First-principles data

Calculations on an O atom (bonded to 3 In; to 4 In without the defect; 3.95 Å from the defect) at an O vacancy (charge 0; the missing O was bonded to 2 In and 2 Ga; nearest metals In at 1.9 Å, Ga at 2.2 Å, In at 2.3 Å, Ga at 2.4 Å and In at 2.9 Å) in a-In–Ga–Zn–O with cation ratio In:Ga:Zn = 3:2:1 with DFT (r2SCAN) (remark: such values missed their lab check; a learned potential made the glass) yield a ¹⁷O C_Q of 3.48 MHz and a quadrupolar asymmetry parameter ηQ of 0.30. With DFT (r2SCAN), we obtain for N_O in amorphous In-Ga-Zn-O (In:Ga:Zn = 4:1:1) (in place of an O atom that was bonded to four In atoms at 2.14, 2.18, 2.24 and 2.40 Å) (remark: a learned potential made the glass; not checked against measurements, and a related check on crystals missed; a single hole may be bound too weakly; one site in one model) a donor ionization energy (+/0) of 0.66 eV, a (0/-) level's depth below the conduction band minimum of 0.29 eV, a (+/0) level relative to the valence band maximum of 0.40 eV and an acceptor ionization energy (0/-) of 0.77 eV. Calculations on CH3CNCH2 adsorbed on the Al/Rh-terminated RhAl(110) surface with rev-vdW-DF2 yield a q_Bader(ads) of -1.22 e, a work function change upon adsorption at one adsorbate per 1.01 nm² of -0.58 eV and a top harmonic vibrational frequency of the adsorbed species of 3036 cm-1. With HSE06 on r²SCAN geometries, we obtain for a Ga atom (bonded to 4 O; 3.51 Å from the defect) at an O vacancy (charge 0; the missing O was bonded to 3 In and 1 Ga; nearest metals Ga at 1.6 Å, In at 1.9 Å, In at 2.4 Å, In at 2.4 Å and Ga at 3.5 Å) in a-In–Ga–Zn–O with cation ratio In:Ga:Zn = 2:1:2 (remark: such values missed their lab check; a learned potential made the glass; the sign means little, as η is near 1) a ⁷¹Ga NMR quadrupolar coupling parameter C_Q of 23.7 MHz. Calculations on a Ga atom (bonded to 4 O; 2.42 Å from the defect) at interstitial H (charge +1; as a hydroxyl; nearest metals Ga at 2.4 Å, Zn at 2.5 Å, Zn at 2.7 Å, Zn at 2.7 Å and Zn at 3.2 Å) in low-density amorphous structure of InGaZnO4 at 4.75 grams per cubic centimetre with DFT (r2SCAN) (remark: such values missed their lab check; a learned potential made the glass; the sign means little, as η is near 1) yield a ⁷¹Ga NMR quadrupolar coupling parameter C_Q of -18.0 MHz and a quadrupolar asymmetry parameter ηQ of 0.94. Calculations on the gas-phase reaction Hf(CH3O)3Cp + SiH(NH2)3 → HfH(CH3O)3 + Si(NH2)3(cyclo[CHCHCHCHCH]) (second reactant: a molecular model of a hydride on nitride; surface modeled: silicon nitride) with r²SCAN-D4//ωB97X-D3(BJ) (remark: not checked against measurements) yield a ΔrH(298 K) of 141.9 kJ mol⁻¹. Calculations on the 96 O atoms in amorphous In-Zn oxide (In:Zn = 2:1) (defect-free, quenched sample 2) with DFT (r2SCAN) (remark: such values missed their lab check; a learned potential made the glass) yield a site-averaged absolute value of C_Q for ¹⁷O (all O sites) of 2.65 MHz, an average absolute ¹⁷O NQCC (C_Q) across the 20 sites bonded to 3 metal cations of 4.17 MHz and an average absolute ¹⁷O NQCC (C_Q) across the 75 sites bonded to 4 metal cations of 2.24 MHz. With scalar-relativistic Hartree-Fock, we obtain for an isolated Mo⁰–Pd⁰ atom pair (lowest electronic state found, head-on collision, vs. center-of-mass energy) (remark: not checked against measurements) a turning-point distance for a collision energy of 3 eV of 2.016 angstrom, a turning-point distance for a collision energy of 10 eV of 1.698 angstrom, a turning-point distance for a collision energy of 30 eV of 1.415 angstrom, a turning-point distance for a collision energy of 100 eV of 1.142 angstrom, a turning-point distance for a collision energy of 300 eV of 0.915 angstrom and a turning-point distance for a collision energy of 1000 eV of 0.689 angstrom. With transition-state theory on optB88-vdW//r²SCAN+rVV10, we obtain for MoCl5 adsorbed on a full inhibitor layer of hexanethiol (bound by HexSH → C6H13S* + ½ H2; 6.1 per nm²), less one molecule per cell, on bare W(110) (1.48 nm² cell) (remark: not checked against measurements; each molecule is taken to wait as the bound ion; it binds more strongly between the inhibitors; the adsorbed precursor is ionized, so this holds only at about one per cell; the reference layer relaxed to a lower form; with estimated vibrations) an Arrhenius activation energy of molecular desorption at 400 °C of 1.66 eV, a decadic logarithm of the molecular desorption rate constant in s⁻¹ at 250 °C of 0.9, a decadic logarithm of the molecular desorption rate constant in s⁻¹ at 400 °C of 4.4 and a decadic logarithm of the molecular desorption rate constant in s⁻¹ at 550 °C of 6.7. Calculations on an isolated Ne⁰–Hf⁰ atom pair (lowest electronic state found, relative to the separated-atom limit) with scalar-relativistic CCSD(T) (remark: not checked against measurements) yield a two-body interaction energy at 0.25 Å separation of 6886.5 eV, a two-body interaction energy at 0.3 Å separation of 4439.3 eV, a two-body interaction energy at 0.35 Å separation of 2938.3 eV, a two-body interaction energy at 0.4 Å separation of 2019.3 eV, a two-body interaction energy at 0.45 Å separation of 1435.1 eV and a two-body interaction energy at 0.5 Å separation of 1043.3 eV. Calculations on an O atom (bonded to 1 In, 1 Ga and 2 Zn; 3.79 Å from the defect) at an O vacancy holding one H (charge -1; as H on metal; the missing O was bonded to 2 In and 2 Zn; nearest metals Zn at 1.6 Å, In at 1.9 Å, Zn at 2.3 Å, In at 2.8 Å and Zn at 3.5 Å) in amorphous In-Ga-Zn oxide (In:Ga:Zn = 1:1:2) with DFT (r2SCAN) (remark: not checked against measurements; a learned potential made the glass; metals trap two of the electrons, and in HSE06 such forms are almost never as stable as charge +1; without the cell's charged background, about 0.2 eV higher per unit of positive charge; with the core hole its sign may differ) yield an initial-state O 1s core-level binding energy shift relative to the O average in the defect-free film of -0.31 eV and a defect-induced initial-state shift in the O 1s binding energy of the same atom of -0.48 eV. With DFT-PBEsol, we obtain for a single adatom of Nb on a one-layer-thick WSe2 sheet (adsorbed without reacting with the surface) (remark: the same calculation in r2SCAN+rVV10 missed its lab check; the program warned about an electronic state) an energy released on adsorbing a free atom from vacuum (positive if exothermic) of 2.25 eV. Calculations on the gas-phase dissociation SiH2(NHtBu)2 → SiH2(NHtBu) + NHtBu with r²SCAN-D4//ωB97X-D3(BJ) (remark: not checked against measurements) yield a bond dissociation energy (BDE) at 0 K of 3.94 eV. Calculations on the reaction Rh(C2H4)2(Cp)* + O* → Rh(cyclo[CCHCHCHCH])(C2H4)2* + OH* on Rh(111) precovered with 5.1 O per nm² (lateral cell area: 1.57 nm²) with r²SCAN+rVV10//rev-vdW-DF2 (remark: the same calculation in rev-vdW-DF2 missed its lab check on clean surfaces' barriers; the slab's lower magnetic state isn't used) yield an activation barrier with respect to the separately adsorbed reactants of 1.11 eV. Calculations on an isolated Se⁰–Xe⁰ atom pair (lowest-energy state found, classical scattering from the repulsive branch, as a function of c.m. collision energy) with scalar-relativistic r²SCAN (remark: not checked against measurements) yield a MTCS at 100 eV of 5.35 Å², a MTCS at 300 eV of 3.28 Å², a MTCS at 1000 eV of 1.79 Å² and a MTCS at 3000 eV of 0.932 Å². Calculations on AlN in the NaCl (B1) structure containing 16.7% magnesium and 16.7% silicon on the metal sites (cell and ions relaxed to zero stress, single Al32Mg8Si8N48 SQS cell) with DFT (LDA) (remark: the same calculation in HSE06 missed its lab check) yield a calculated band-gap energy (counting any defect levels) of 3.71 eV.